When F on O's site next to N on O's site in rutile SnO2 (space group P42/mnm) (charge +1, spin 1/2, about C2v symmetry, nucleus: O with 3 Sn at 2.01 to 2.06 Å, 3.27 Å from the atom with the most spin, mean of 2 alike) is calculated with r²SCAN on HSE06 geometries (remark: in a test radical the isotropic part was over 25% off the all-electron value), the isotropic ¹⁷O hyperfine coupling a is 1.52 MHz and the axial ¹⁷O hyperfine coupling b (A∥ = a + 2b) is 0.22 MHz.
When the Cl_O-N_O associate in alpha-Al2O3 (space group R-3c) (charge +1, spin 1/2, about C1 symmetry, nucleus: Al with 5 O at 1.87 to 1.99 Å and 1 N at 1.93 Å, 1.93 Å from the atom with the most spin) is calculated with DD-PBE0 on HSE06 geometries, the quadrupole coupling eQVzz/h of ²⁷Al is -4.28 MHz and the net spin on the atom (in its Voronoi cell) is 0.002 electrons.
We ran LAK on r²SCAN geometries on a Ga atom (bonded to 4 O at 1.81 to 1.85 Å) in amorphous mixed oxide of indium, gallium and zinc in the atomic proportions 2:3:1 (defect-free, quenched sample 7) (remark: such values missed their lab check; a learned potential made the glass) and found that its quadrupole coupling C_Q of ⁷¹Ga is 17.1 MHz.
We ran DD-PBE0 on HSE06 geometries on the Ge_Zr-Nb_Zr associate in baddeleyite (ZrO2) (charge -2, spin 1/2, about C1 symmetry, nucleus: Zr with 7 O at 2.05 to 2.28 Å, 3.42 Å from the atom with the most spin) (remark: hardly checked against measurements for such a metal; the isotropic part lacks core polarization) and found that its axial ⁹¹Zr hyperfine coupling b (A∥ = a + 2b) is -0.53 MHz.
We ran r²SCAN+rVV10 with spin–orbit coupling on Fe substitutional at the Te site of freestanding single-layer 2H-MoTe2 (remark: such values missed their lab check) and found that its transition level above valence band (+1/0) is 0.16 eV, its transition level below conduction band (+1/0) is 0.87 eV, its transition level relative to the vacuum level (+1/0) is -4.78 eV, its transition level above valence band (0/-1) is 0.82 eV, its transition level below conduction band (0/-1) is 0.21 eV and its transition level relative to the vacuum level (0/-1) is -4.12 eV.
We ran r2SCAN on Al on Ge's site next to As on Ge's site in rutile GeO2 (space group P42/mnm) (charge 0) and found that its Bader charge of Ge (one atom 4.2 Å from the defect's centre) is 2.58 e and its Bader charge of Ge (one atom 4.3 Å from the defect's centre) is 2.58 e.
We ran HSE06 on r²SCAN geometries on a Ga atom (neighbours O at 1.82, 1.86 and 1.94 Å; H at 1.66 Å; nearest metal In at 3.16 Å; 1.66 Å from the defect) at an O vacancy holding one H (charge +1; as H on metal; the missing O was bonded to 2 In and 1 Ga; nearest metals Ga at 1.9 Å, In at 2.1 Å, In at 2.4 Å, Ga at 3.0 Å and In at 3.1 Å) in amorphous In-Ga mixed oxide with a molar In-to-Ga ratio of 2:1 (remark: such values missed their lab check; a learned potential made the glass) and found that its quadrupole coupling C_Q of ⁷¹Ga is 24.6 MHz and its field-gradient asymmetry η is 0.61.
When a C atom (in C4H10AlO; bonded to 3 H and C; one of 2 alike) of reacted AlMe2(OiPr) (split into C4H10AlClO (with Cl from the slab, with no bond to the surface) and CH3 (on Si)) on (111) face of silicon whose topmost atoms each carry a single chlorine atom (coverage 0.87 per nm²) is calculated with r²SCAN ΔSCF on r²SCAN+rVV10 geometries (remark: not checked against measurements; other products may be lower), the core-level C 1s binding-energy shift (relative to C bonded to 3 H and C in gaseous AlMe2(OiPr)) is -0.73 eV, the initial-state part of the C 1s shift (relative to C bonded to 3 H and C in gaseous AlMe2(OiPr)) is 0.26 eV and the final-state (screening) part of the C 1s shift (relative to C bonded to 3 H and C in gaseous AlMe2(OiPr)) is -0.99 eV.
When initially bare InP(110), after adsorbing 8.2 HCl per nm² (1.47 nm² cell) is calculated with HSE06//r²SCAN+rVV10 (remark: a rebuilt layer, which a real surface needn't reach; r2SCAN+rVV10 missed its lab check on level shifts), the shift of the vacuum level from the unmodified surface (against the potential deep in the slab) is 0.23 eV.
We ran HSE06 on Zr_Ga in 3C-GaP (charge -1, spin 1, about Td symmetry, nucleus: Ga with 4 P at 2.35 to 2.36 Å, 7.72 Å from the atom with the most spin, mean of 12 alike) (remark: the isotropic part lacks core polarization) and found that its isotropic ⁶⁹Ga hyperfine coupling a is 4.85 MHz and its axial ⁶⁹Ga hyperfine coupling b (A∥ = a + 2b) is 0.17 MHz.
When the reaction Al(EtCp)(CH3)* → Al(CH3)* + (EtCp)* on Al/Ir-terminated IrAl(110) is calculated with harmonic transition-state theory on optB88-vdW//rev-vdW-DF2 (remark: the same calculation in rev-vdW-DF2 missed its lab check on barriers; an adsorbate's ring lies on the surface, and has nearly left its metal), the log10 of the forward rate constant in s⁻¹ (200 °C) is 10.5, the log10 of the forward rate constant in s⁻¹ (300 °C) is 10.9 and the log10 of the forward rate constant in s⁻¹ (400 °C) is 11.2.
We ran HSE06 on Ga on Mg's site next to a vacancy of Mg in MgO (space group Fm-3m) (charge 0, spin 1/2, about Cs symmetry, nucleus: Ga with 6 O at 1.95 to 2.13 Å, part of the defect, 4.6 Å from the atom with the most spin) (remark: HSE06, which gave the structure, may spread the hole too far; the isotropic part lacks core polarization) and found that its principal ⁶⁹Ga hyperfine value (smallest in size) is -1.90 MHz, its principal ⁶⁹Ga hyperfine value (middle in size) is -2.54 MHz and its principal ⁶⁹Ga hyperfine value (largest in size) is -2.56 MHz.